First-principles data

r²SCAN on r²SCAN+rVV10 geometries gives an O atom (in C4H10AlO4; bonded to C and Al; accepting an H bond from O) of the adsorbed product of the step O-AlMe(OiPr)* + O3 → O-Al(OiPr)(OOOMe)* (earlier: AlMe2(OiPr) monomer binds at O-H and loses Me as CH4) on (101) surface of α-cristobalite SiO2 with a single-silanol density of 4.9 nm⁻² (at a coverage of 0.61/nm²) (remark: the product may have lower forms) a net Bader charge of the oxygen atom in the ground state of -1.36 e, a q_Bader(O) with the core hole (hole charge included) of -0.77 e and an adsorbate Bader electron gain in the core-hole state (overstates charge transfer) of 0.12.

r²SCAN on r²SCAN+rVV10 geometries gives an O atom (in HO2; bonded to H and O, and to Hf of the surface) of reacted H2O2 (split into HO2 (on Hf) and H (on O)) on pristine (-111) facet of m-HfO2 (at a coverage of 0.76/nm²) (remark: other products may be lower) a net Bader charge of the oxygen atom in the ground state of -0.75 e.

r²SCAN on r²SCAN+rVV10 geometries predicts that a surface O atom (bonded to H and 2 Al, and to Hf of the adsorbate; donating 2 H bonds to O; 0.2 Å above the adsorbate-free surface's top heavy atom) beside intact adsorbed Hf(OEt)4 on hydroxylated (0001) surface of α-Al2O3 with a bridging OH density of 15.3 nm⁻² (at a coverage of 0.73/nm²) has a net Bader charge of the oxygen atom in the ground state of -1.49 e and a q_Bader(O) with the core hole (hole charge included) of -0.94 e.